Calculated properties

aminated monoclinic HfO2(001), with 3.8 bridging NH2 and 3.8 bridging OH per nm², reaction Ru(EtCp)2 → Ru(EtCp)* + EtCp* (Ru(EtCp)2 = bis(ethylcyclopentadienyl)ruthenium), 1.06 nm² cell
functional: HSE06-D3(BJ)//r2SCAN+rVV10
remark: r2SCAN+rVV10 missed its lab check on barriers; a lower path may exist; crowded by its periodic images; the slab has a lower form
energy barrier with respect to the adsorbed state: 3.33 eV
ETS relative to the separated reactants: 2.13 eV